Simulation summary

three-layer MoSe2/WSe2/WSe2 vdW heterostack with MoSe2 at the bottom and stacking order AbA-BaB-AcA, stacking written from the bottom layer up, anion sites capitalized, lattice mismatch fully accommodated by strain by DFT-LDA (remark: not checked against measurements) -> E_VBM − E_vac (top side) -5.181 eV, CBM vs. vacuum (top surface) -4.192 eV
5-layer WS2 with AbA BcB AbA CaC AcA stacking, site order: bottom to top, uppercase = anion by rev-vdW-DF2 (remark: not checked against measurements) -> E_VBM − E_vac (top side) -5.286 eV, CBM vs. vacuum (top surface) -4.244 eV
a 4-layer stack of H-MoTe2 in AbA BaB AbA BaB stacking, sites lettered from the bottom, anions in capitals by r²SCAN+rVV10 (remark: not checked against measurements) -> E_VBM(Γ) − E_vac (top side) -4.985 eV, layer 1 contribution to the VBM (layers counted from the bottom) 10 %, layer 2 contribution to the VBM (layers counted from the bottom) 40 %, layer 3 contribution to the VBM (layers counted from the bottom) 40 %, layer 4 contribution to the VBM (layers counted from the bottom) 10 %, CB edge position (0.60 of the way from the zone centre to K) vs. top vacuum level -4.004 eV
α-In2Se3 monolayer, ε_xx = ε_yy = -4%, geometry optimized from a polar structure, bottom metal CN = 4, top metal CN = 6 by DFT-LDA (remark: not checked against measurements; another form is lower than the polar one) -> E_VBM − E_vac (top side) -6.145 eV, CBM vs. vacuum (top surface) -5.410 eV
untwisted double-layer MoS2 with staggered AbA BcB stacking order, at 4 GPa vertical pressure, sites listed from the bottom up, capitals for anions by HSE06 on r²SCAN+rVV10 geometries (remark: not checked against measurements) -> E_VBM(Γ) − E_vac (top side) -5.709 eV, layer 1 contribution to the VBM (layers counted from the bottom) 46 %, layer 2 contribution to the VBM (layers counted from the bottom) 54 %, CBM at K vs. vacuum (top surface) -4.361 eV, layer 1 contribution to the CBM (layers counted from the bottom) 100 %, layer 2 contribution to the CBM (layers counted from the bottom) 0.00 %
bilayer of MoSSe (S-Mo-Se from the bottom) in AbA BcB stacking, site order: bottom to top, uppercase = anion by rev-vdW-DF2 with spin-orbit coupling (remark: not checked against measurements) -> E_VBM(Γ) − E_vac (top side) -4.753 eV, layer 1 contribution to the VBM (layers counted from the bottom) 73 %, layer 2 contribution to the VBM (layers counted from the bottom) 27 %, CBM at K vs. vacuum (top surface) -3.858 eV, layer 1 contribution to the CBM (layers counted from the bottom) 0.00 %, layer 2 contribution to the CBM (layers counted from the bottom) 100 %
5-layer stack of BN in Ab Bc Cb Ac Ca stacking, site order: bottom to top, uppercase = anion by rev-vdW-DF2 (remark: not checked against measurements) -> E_VBM − E_vac (top side) -6.040 eV, CBM vs. vacuum (top surface) -1.942 eV
monolayer PtSe2 supported by a polar CuInP2Se6 monolayer, √3×√3 PtSe2 on the Cu-free side of the 1×1 polar layer, rotated 30°, polar layer strained to match and polarized away from the interface by optB86b-vdW (remark: not checked against measurements) -> E_VBM − E_vac (top side) -5.740 eV, CBM vs. vacuum (top surface) -5.001 eV
a bilayer of WSSe (Se-W-S from the bottom) on MoSSe (Se-Mo-S from the bottom) in AbA CbC stacking, sites lettered from the bottom, anions in capitals, strained to a common lattice by rev-vdW-DF2 with spin-orbit coupling (remark: not checked against measurements) -> K-point valence band edge referenced to the upper vacuum level -5.787 eV, layer 1 contribution to the VBM (layers counted from the bottom) 1 %, layer 2 contribution to the VBM (layers counted from the bottom) 99 %, CBM at K vs. vacuum (top surface) -5.192 eV, layer 1 contribution to the CBM (layers counted from the bottom) 100 %, layer 2 contribution to the CBM (layers counted from the bottom) 0.00 %
bilayer of α-In2Se3-type Ga2S3 (fourfold side down) on α-In2Se3-type Ga2S3 (fourfold side up) in AcBbA BaAcB stacking, site order: bottom to top, uppercase = anion by r²SCAN+rVV10 (remark: not checked against measurements) -> VBM with respect to the top-side vacuum level (at 0.31 of the way from Γ to M) -7.159 eV, layer 1 contribution to the VBM (layers counted from the bottom) 50 %, layer 2 contribution to the VBM (layers counted from the bottom) 50 %, E_C − E_vac (vacuum above, CBM at k = Γ + 0.92(M − Γ)) -5.075 eV, layer 1 contribution to the CBM (layers counted from the bottom) 50 %, layer 2 contribution to the CBM (layers counted from the bottom) 50 %
a 4-layer stack of WSe2 in AbA BcB CaC AbA stacking, sites lettered from the bottom, anions in capitals by DFT-LDA (remark: not checked against measurements) -> E_VBM − E_vac (top side) -5.164 eV, CBM vs. vacuum (top surface) -4.167 eV
stack of MoS2, MoS2 and WS2 (bottom to top) in AbA BcB AbA stacking, stacking written from the bottom layer up, anion sites capitalized, lattice mismatch fully accommodated by strain by rev-vdW-DF2 with spin-orbit coupling (remark: not checked against measurements) -> E_VBM(Γ) − E_vac (top side) -5.485 eV, layer 1 contribution to the VBM (layers counted from the bottom) 16 %, layer 2 contribution to the VBM (layers counted from the bottom) 57 %, layer 3 contribution to the VBM (layers counted from the bottom) 27 %, CB edge position (0.53 of the way from the zone centre to K) vs. top vacuum level -4.436 eV, layer 1 contribution to the CBM (layers counted from the bottom) 46 %
parallel two-layer stack with HfSe2 (AbC) below and SnSe2 (BcA) above, stacking written from the bottom layer up, anion sites capitalized, lattice mismatch fully accommodated by strain by optB86b-vdW (remark: not checked against measurements) -> E_VBM − E_vac (top side) -5.836 eV, CBM vs. vacuum (top surface) -5.410 eV
a 3-layer stack of InSe in AbbA BaaB AbbA stacking, sites lettered from the bottom, anions in capitals by r²SCAN+rVV10 (remark: not checked against measurements) -> VBM relative to the vacuum level above (at 0.15 of the way from Γ to K) -5.822 eV, layer 1 contribution to the VBM (layers counted from the bottom) 26 %, layer 2 contribution to the VBM (layers counted from the bottom) 49 %, layer 3 contribution to the VBM (layers counted from the bottom) 26 %, E_CBM(Γ) − E_vac (top side) -4.498 eV, layer 1 contribution to the CBM (layers counted from the bottom) 30 %
single-layer MoSe2 capped with one WSSe layer (Se-W-S, S outermost) in AbA-CbC stacking order, stacking written from the bottom layer up, anion sites capitalized, lattice mismatch fully accommodated by strain by HSE06 on r²SCAN+rVV10 geometries (remark: not checked against measurements) -> E_VBM(Γ) − E_vac (top side) -6.090 eV, layer 1 contribution to the VBM (layers counted from the bottom) 14 %, layer 2 contribution to the VBM (layers counted from the bottom) 86 %, CB edge position (0.55 of the way from the zone centre to K) vs. top vacuum level -4.332 eV, layer 1 contribution to the CBM (layers counted from the bottom) 87 %, layer 2 contribution to the CBM (layers counted from the bottom) 13 %
monolayer H-MoSTe (S–Mo–Te, S side down) stacked on monolayer MoSe2 in the AbA CbC configuration, stacking written from the bottom layer up, anion sites capitalized, lattice mismatch fully accommodated by strain by HSE06 on r²SCAN+rVV10 geometries (remark: not checked against measurements) -> E_VBM(Γ) − E_vac (top side) -4.018 eV, layer 1 contribution to the VBM (layers counted from the bottom) 58 %, layer 2 contribution to the VBM (layers counted from the bottom) 42 %, CB edge position (0.56 of the way from the zone centre to K) vs. top vacuum level -3.134 eV, layer 1 contribution to the CBM (layers counted from the bottom) 2 %, layer 2 contribution to the CBM (layers counted from the bottom) 98 %
monolayer MoS2 on a polar monolayer of CuInP2Se6, 2×2 on 1×1 cells, the polar layer strained to fit, the polar layer's dipole towards MoS2, which lies on its side with the Cu by rev-vdW-DF2 (remark: not checked against measurements) -> E_VBM − E_vac (top side) -5.560 eV, CBM vs. vacuum (top surface) -4.499 eV
4L-MoSe2 in the AbA-BcB-CbC-AcA configuration, site order: bottom to top, uppercase = anion by r²SCAN+rVV10 (remark: not checked against measurements) -> E_VBM(Γ) − E_vac (top side) -5.208 eV, layer 1 contribution to the VBM (layers counted from the bottom) 9 %, layer 2 contribution to the VBM (layers counted from the bottom) 41 %, layer 3 contribution to the VBM (layers counted from the bottom) 41 %, layer 4 contribution to the VBM (layers counted from the bottom) 9 %, CB edge position (0.56 of the way from the zone centre to K) vs. top vacuum level -4.083 eV
two-layer vdW heterostructure stacked AbA CaC with WSe2 beneath H-MoSTe (Te-Mo-S from the bottom), stacking written from the bottom layer up, anion sites capitalized, lattice mismatch fully accommodated by strain by HSE06 on r²SCAN+rVV10 geometries (remark: not checked against measurements) -> E_VBM(Γ) − E_vac (top side) -6.368 eV, layer 1 contribution to the VBM (layers counted from the bottom) 2 %, layer 2 contribution to the VBM (layers counted from the bottom) 98 %, CBM at K vs. vacuum (top surface) -5.091 eV, layer 1 contribution to the CBM (layers counted from the bottom) 100 %, layer 2 contribution to the CBM (layers counted from the bottom) 0.00 %
monolayer MoS2 on a polar monolayer of α-In2Se3-type Ga2S3, 2×2 on √3×√3 cells, rotated by 30°, the polar layer strained to fit, the polar layer's dipole towards MoS2, which lies on its fourfold side by HSE06 on r²SCAN+rVV10 geometries (remark: not checked against measurements) -> valence band maximum relative to the vacuum above (at 0.50 of the way from Γ to K in the supercell's folded zone) -6.065 eV, layer 1 contribution to the VBM (layers counted from the bottom) 100 %, layer 2 contribution to the VBM (layers counted from the bottom) 0.00 %, conduction band minimum relative to the vacuum above (at K in the supercell's folded zone) -4.211 eV, layer 1 contribution to the CBM (layers counted from the bottom) 0.00 %, layer 2 contribution to the CBM (layers counted from the bottom) 100 %
single-layer BN stacked on polar single-layer Al2Se3 with the α-In2Se3 structure, √7×√7 on √3×√3 cells, rotated by 11°, the polar layer strained to fit, the polar layer's dipole towards BN, which lies on its fourfold side by optB86b-vdW (remark: not checked against measurements) -> E_VBM − E_vac (top side) -4.897 eV, CBM vs. vacuum (top surface) -3.258 eV
a bilayer of WSSe (S-W-Se from the bottom) on WSSe (Se-W-S from the bottom) in AbA BcB stacking, sites lettered from the bottom, anions in capitals by rev-vdW-DF2 (remark: not checked against measurements) -> E_VBM − E_vac (top side) -4.779 eV, CBM vs. vacuum (top surface) -3.684 eV
monolayer H-WTe2 on a polar monolayer of α-In2Se3, 2×2 on √3×√3 cells, rotated by 30°, the polar layer strained to fit, the polar layer's dipole towards H-WTe2, which lies on its fourfold side by rev-vdW-DF2 (remark: not checked against measurements) -> E_VBM − E_vac (top side) -4.915 eV, CBM vs. vacuum (top surface) -4.343 eV
anti-aligned HfSe2 bilayer in the AbC AcB registry, at 8 GPa vertical pressure, sites listed from the bottom up, capitals for anions by HSE06 on r²SCAN+rVV10 geometries (remark: not checked against measurements) -> E_VBM(Γ) − E_vac (top side) -6.035 eV, layer 1 contribution to the VBM (layers counted from the bottom) 59 %, layer 2 contribution to the VBM (layers counted from the bottom) 41 %, CBM energy at the M point referenced to the top-surface vacuum level -4.809 eV, layer 1 contribution to the CBM (layers counted from the bottom) 42 %, layer 2 contribution to the CBM (layers counted from the bottom) 58 %
monolayer BN on a polar monolayer of CuBiP2Se6, √7×√7 on 1×1 cells, rotated by 19°, the polar layer strained to fit, the polar layer's dipole away from BN, which lies on its side without the Cu by HSE06 on r²SCAN+rVV10 geometries (remark: not checked against measurements) -> valence band maximum relative to the vacuum above (at 0.50 of the way from Γ to M in the supercell's folded zone) -6.207 eV, layer 1 contribution to the VBM (layers counted from the bottom) 99 %, layer 2 contribution to the VBM (layers counted from the bottom) 1 %, conduction band minimum at the supercell Γ point relative to the vacuum level above -4.014 eV, layer 1 contribution to the CBM (layers counted from the bottom) 100 %, layer 2 contribution to the CBM (layers counted from the bottom) 0.00 %
antiparallel bilayer of HfS2 on H-MoTe2 in AbA CbA stacking, stacking written from the bottom layer up, anion sites capitalized, lattice mismatch fully accommodated by strain by rev-vdW-DF2 with spin-orbit coupling (remark: not checked against measurements; rough, as the gap is nearly or fully closed) -> K-point valence band edge referenced to the upper vacuum level -5.416 eV, layer 1 contribution to the VBM (layers counted from the bottom) 99 %, layer 2 contribution to the VBM (layers counted from the bottom) 1 %, CBM energy at the M point referenced to the top-surface vacuum level -5.431 eV, layer 1 contribution to the CBM (layers counted from the bottom) 4 %, layer 2 contribution to the CBM (layers counted from the bottom) 96 %
single SnSe sheet adopting the SnS crystal structure, biaxial strain ε = -1%, relaxation started from a polar configuration by PBEsol with spin-orbit coupling (remark: not checked against measurements; it has no polar well) -> VBM relative to the vacuum level above (at 0.80 of the way from Γ to Y) -4.036 eV, conduction band minimum relative to the vacuum above (at 0.84 of the way from Γ to X) -3.489 eV
3-layer stack of GaS in AbbA BaaB AbbA stacking, site order: bottom to top, uppercase = anion by rev-vdW-DF2 (remark: not checked against measurements) -> E_VBM − E_vac (top side) -6.008 eV, CBM vs. vacuum (top surface) -4.143 eV
a CuInP2S6-type monolayer of CuInP2S6, at -4% biaxial strain, relaxed from a polar start, dipole pointing up by DFT (PBEsol) (remark: not checked against measurements) -> E_VBM − E_vac (top side) -5.463 eV, CBM vs. vacuum (top surface) -3.652 eV
single GeSe sheet adopting the SnS crystal structure, biaxial strain ε = +1%, relaxation started from a polar configuration by DFT-LDA (remark: not checked against measurements) -> E_VBM − E_vac (top side) -4.595 eV, CBM vs. vacuum (top surface) -3.667 eV
an SnS-type monolayer of SnTe, at -1% biaxial strain, relaxed from a polar start by PBEsol with spin-orbit coupling (remark: not checked against measurements; it has no polar well) -> VBM relative to the vacuum level above (at 0.80 of the way from Γ to Y) -3.821 eV, conduction band minimum relative to the vacuum above (at 0.80 of the way from Γ to X) -3.459 eV
GaSe-like AlTe monolayer supported by a monolayer of polar α-phase In2Se3, 1×1 on 1×1 cells, the polar layer strained to fit, the polar layer's dipole towards GaSe-type AlTe, which lies on its fourfold side by HSE06 on r²SCAN+rVV10 geometries (remark: not checked against measurements) -> VBM with respect to the top-side vacuum level (at 0.33 of the way from Γ to M) -5.572 eV, layer 1 contribution to the VBM (layers counted from the bottom) 100 %, layer 2 contribution to the VBM (layers counted from the bottom) 0.00 %, E_CBM(Γ) − E_vac (top side) -3.931 eV, layer 1 contribution to the CBM (layers counted from the bottom) 90 %, layer 2 contribution to the CBM (layers counted from the bottom) 10 %